We ran DFT-r2SCAN on H interstitial defect in a low-density amorphous InGaZnO4 network (4.75 g cm⁻³) (q = +1, hydroxyl site: O coordinated by Zn (1.96 Å), Zn (2.02 Å), In (2.52 Å), next O 3.31 Å away from H) (remark: a learned potential made the glass; this method's wavenumbers just missed their lab check) and found that its harmonic ν(O-H) is 3805 cm-1, its O–H bond distance is 0.963 angstrom and its H Bader charge is 0.59 e.